Within r²SCAN, thallium replacing lead (7-fold site) in Pb2Mg2K3Cs (Pm, monoclinic) (25% Tl-doped) is found to have a lattice parameter a of 7.138 Å, a length of lattice vector b of 6.677 Å, a lattice parameter c of 7.339 Å, an average distance from the dopant site to its 2 nearest neighbors of 2.874 Å and an atomic volume change ΔΩ/Ω0 of 0.210 %.